## gaseous HfCpCl, name: chloro(cyclopentadienyl)hafnium
ωB97M-V//ωB97X-D3(BJ) results
Hf 5d share of the extra electron's orbital in the relaxed anion: 75 %
C 2p share of the extra electron's orbital in the relaxed anion: 12 %
Hf 6s share of the extra electron's orbital in the relaxed anion: 8 %
share of the extra electron's orbital in the relaxed anion that lies outside the free atoms' occupied shells: 5 %
root-mean-square radius of the extra electron's orbital in the relaxed anion: 1.8 Å

## gaseous Hf(NEt2)3, name: tris(diethylamido)hafnium
ωB97M-V//ωB97X-D3(BJ) results
remark: more diffuse functions might bind the anion more
Hf 5d share of the extra electron's orbital in the relaxed anion: 39 %
Hf 6s share of the extra electron's orbital in the relaxed anion: 35 %
share of the extra electron's orbital in the relaxed anion that lies outside the free atoms' occupied shells: 15 %
root-mean-square radius of the extra electron's orbital in the relaxed anion: 2.5 Å

## gaseous HfCl4(NMe3), name: tetrachloro(trimethylamine)hafnium
ωB97M-V//ωB97X-D3(BJ) results
Hf 5d share of the extra electron's orbital in the relaxed anion: 65 %
Cl 3p share of the extra electron's orbital in the relaxed anion: 11 %
Hf 6s share of the extra electron's orbital in the relaxed anion: 10 %
share of the extra electron's orbital in the relaxed anion that lies outside the free atoms' occupied shells: 13 %
root-mean-square radius of the extra electron's orbital in the relaxed anion: 1.8 Å

## gaseous HfCl3(NEtMe), name: trichloro(ethylmethylamido)hafnium
ωB97M-V//ωB97X-D3(BJ) results
Hf 5d share of the extra electron's orbital in the relaxed anion: 64 %
Hf 6s share of the extra electron's orbital in the relaxed anion: 18 %
Cl 3p share of the extra electron's orbital in the relaxed anion: 8 %
share of the extra electron's orbital in the relaxed anion that lies outside the free atoms' occupied shells: 8 %
root-mean-square radius of the extra electron's orbital in the relaxed anion: 1.8 Å

## gaseous HfCpBr2, name: dibromo(cyclopentadienyl)hafnium
ωB97M-V//ωB97X-D3(BJ) results
remark: a ground state's spin is unsure
Hf 5d share of the extra electron's orbital in the relaxed anion: 58 %
Hf 6s share of the extra electron's orbital in the relaxed anion: 19 %
C 2p share of the extra electron's orbital in the relaxed anion: 17 %
share of the extra electron's orbital in the relaxed anion that lies outside the free atoms' occupied shells: 5 %
root-mean-square radius of the extra electron's orbital in the relaxed anion: 2.0 Å

## gaseous Hf(NMe2)3(OiPr), name: tris(dimethylamido)(isopropoxo)hafnium
ωB97M-V//ωB97X-D3(BJ) results
remark: the ion is at best metastable
Hf 5d share of the extra electron's orbital in the relaxed anion: 42 %
Hf 6s share of the extra electron's orbital in the relaxed anion: 26 %
N 2p share of the extra electron's orbital in the relaxed anion: 4 %
share of the extra electron's orbital in the relaxed anion that lies outside the free atoms' occupied shells: 19 %
root-mean-square radius of the extra electron's orbital in the relaxed anion: 2.4 Å

## gaseous HfH3, name: hafnium trihydride
ωB97M-V//ωB97X-D3(BJ) results
remark: a ground state's spin is unsure
Hf 5d share of the extra electron's orbital in the relaxed anion: 68 %
Hf 6s share of the extra electron's orbital in the relaxed anion: 24 %
share of the extra electron's orbital in the relaxed anion that lies outside the free atoms' occupied shells: 6 %
root-mean-square radius of the extra electron's orbital in the relaxed anion: 2.2 Å

## gaseous HfBr3, name: hafnium tribromide
ωB97M-V//ωB97X-D3(BJ) results
Hf 5d share of the extra electron's orbital in the relaxed anion: 56 %
Hf 6s share of the extra electron's orbital in the relaxed anion: 38 %
share of the extra electron's orbital in the relaxed anion that lies outside the free atoms' occupied shells: 6 %
root-mean-square radius of the extra electron's orbital in the relaxed anion: 2.0 Å

## gaseous HfCp2Cl, name: chlorobis(cyclopentadienyl)hafnium
ωB97M-V//ωB97X-D3(BJ) results
Hf 5d share of the extra electron's orbital in the relaxed anion: 57 %
C 2p share of the extra electron's orbital in the relaxed anion: 27 %
Hf 6s share of the extra electron's orbital in the relaxed anion: 11 %
root-mean-square radius of the extra electron's orbital in the relaxed anion: 2.1 Å

## gaseous HfCp2(OH), name: bis(cyclopentadienyl)(hydroxo)hafnium
ωB97M-V//ωB97X-D3(BJ) results
remark: more diffuse functions might bind the anion more; the ion is at best metastable
Hf 5d share of the extra electron's orbital in the relaxed anion: 55 %
C 2p share of the extra electron's orbital in the relaxed anion: 26 %
Hf 6s share of the extra electron's orbital in the relaxed anion: 13 %
root-mean-square radius of the extra electron's orbital in the relaxed anion: 2.2 Å

## gaseous HfEt, name: ethylhafnium
ωB97M-V//ωB97X-D3(BJ) results
remark: more diffuse functions might bind the anion more; the ion is at best metastable
Hf 5d share of the extra electron's orbital in the relaxed anion: 92 %
share of the extra electron's orbital in the relaxed anion that lies outside the free atoms' occupied shells: 7 %
root-mean-square radius of the extra electron's orbital in the relaxed anion: 1.7 Å